First-principles data

B3LYP gives monoclinic NaGeTaO5 [C2/c, No. 15] a net spin moment of 0.0 Bohr magnetons per atom.

vdW-DF3-opt2 gives orthorhombic ScSCl [Pmmn, No. 59] a net spin moment of 0.0 Bohr magnetons per atom.

r2SCAN+rVV10 gives trigonal TlHf2BTe2 [P-3m1, No. 164] a net spin moment of 0.0 Bohr magnetons per atom.

r2SCAN+rVV10 predicts that rhombohedral NaSiB3 [R-3m, No. 166] has a net spin moment of 0.0 Bohr magnetons per atom.

HSE06 predicts that monoclinic Ag2GaAlO4 [Pc, No. 7] has a net spin moment of 0.0 Bohr magnetons per atom.

r2SCAN gives cubic Au2HfAl [Fm-3m, No. 225] a net spin moment of 0.0 Bohr magnetons per atom.

r2SCAN predicts that tetragonal OsGa2 [I4/mmm, No. 139] has a net spin moment of 0.0 Bohr magnetons per atom.

r2SCAN predicts that Ba2Sr2Ga2TiTeO12 [R-3m] has a net spin moment of 0.0 Bohr magnetons per atom.

r2SCAN gives LaTaO4 [I41/amd] a net spin moment of 0.0 Bohr magnetons per atom.

r2SCAN predicts that triclinic B37N35 [P1, No. 1] has a net spin moment of 0.0 Bohr magnetons per atom.

r2SCAN+rVV10 gives HgCd2SeS2 [Cmc21] a net spin moment of 0.0 Bohr magnetons per atom.

r2SCAN predicts that trigonal LuAg3O6 [P3_121, No. 152] has a net spin moment of 0.0 Bohr magnetons per atom.

r2SCAN gives orthorhombic Rh2GeSi [Pmc2_1, No. 26] a net spin moment of 0.0 Bohr magnetons per atom.

r2SCAN predicts that hexagonal RbSrLa(PO4)2 [P6_4, No. 172] has a net spin moment of 0.0 Bohr magnetons per atom.

r2SCAN predicts that cubic CoRh2Cd [Fm-3m, No. 225] has a net spin moment of 1.0 Bohr magnetons per atom.

r2SCAN gives hexagonal TaNbC2 [P-6m2, No. 187] a net spin moment of 0.0 Bohr magnetons per atom.

r2SCAN predicts that orthorhombic Hf2CuGaGe2 [Immm, No. 71] has a net spin moment of 0.0 Bohr magnetons per atom.

r2SCAN gives tetragonal W2Si3 [I4/mmm, No. 139] a net spin moment of 0.0 Bohr magnetons per atom.

r2SCAN gives tetragonal LaNiGa [P4/nmm, No. 129] a net spin moment of 0.0 Bohr magnetons per atom.

HSE06 gives Mg3B2N4 [C222] a net spin moment of 0.0 Bohr magnetons per atom.

r2SCAN predicts that monoclinic TiWO5 [Cc, No. 9] has a net spin moment of 0.0 Bohr magnetons per atom.

HSE06 predicts that tetragonal Li2La3AlTa2O12 [I4_1/acd, No. 142] has a net spin moment of 0.0 Bohr magnetons per atom.

r2SCAN predicts that hexagonal Zr2CoAl3 [P6_3/mmc, No. 194] has a net spin moment of 0.4 Bohr magnetons per atom.

r2SCAN gives orthorhombic MoPt2 [Immm, No. 71] a net spin moment of 0.0 Bohr magnetons per atom.